First-principles data

compound & space group & case & method & remark & lattice thermal conductivity at 300 K (1e21 defects/cm³) [W/(m K)] \\
\hline
4H-SiC & P63mc & Ga on C's site, 4H polytype, hexagonal (h) C site, charge -1, no free-carrier scattering, averaged over directions & HSE06 (partly with r²SCAN force constants) + T-matrix and Boltzmann transport & the same calculation in r2SCAN missed its lab check on dopants that give free carriers; the defect's scattering is probably a little low; rough, as it's largely extrapolated to long waves & 69.8 \\